compound	symmetry	case	functional	remark	result	observed
RbN3	P4/mmm	at 8 GPa	DFT (r2SCAN)	-	a 3.373 Å; lattice parameter c 5.485 Å; density ρ 3.393 g/cm3; mean NN distance 1.595 Å; shortest bond length from Rb to its first coordination sphere 2.854 Å; longest Rb–neighbour distance in the first coordination sphere 2.854 Å	RbN3 (tetragonal, I4/mcm) at ambient pressure: density = 2.79 g/cm³ (298 K)
hafnium disilicide (HfSi₂)	Cmcm, #63	using the TiSi₂ cell parameters	DFT (LDA)	-	mean density of states in a window of roughly ±0.2 eV centred on EF 0.176 states/eV per atom	-
LiLuO₂	I4₁/amd, #141	-	HSE06@PBE	-	calculated band-gap energy 6.28 eV	-
cristobalite-type BAsO4	I-4	at 9 GPa	DFT (PBE)	-	direction-averaged hole mass mh (harmonic mean) 2.910 m₀	-
TiNbN₂	P-6m2, #187	-	DFT (PBEsol)	-	atomic volume 10.1 Å³/atom	-
Sc2PC2	I4/mmm	-	DFT (r2SCAN)	-	mean density of states in a window of roughly ±0.2 eV centred on EF 0.281 states/eV per atom; Drude plasma energy ħω_p averaged over directions 4.556 eV; in-plane Drude plasma frequency 4.028 eV; ħω_p,c 5.462 eV; ⟨ρλ⟩ (orientational average) 15.74 10⁻¹⁶ Ω m²; basal-plane resistivity scaling figure of merit (ρ0λ) 17.92 10⁻¹⁶ Ω m²	-
CaZn₂Sb₂	P-3m1, #164	-	rev-vdW-DF2	doubtful	mean density of states in a window of roughly ±0.2 eV centred on EF 0.048 states/eV per atom	-
CuIr3	Pm-3m	-	DFT (PBEsol)	-	density ρ 19.54 g/cm3; mean NN distance 2.679 Å; a 3.789 Å; avg. distance from Ir to its 12 NNs 2.679 Å; avg. distance from Cu to its 12 NNs 2.679 Å	-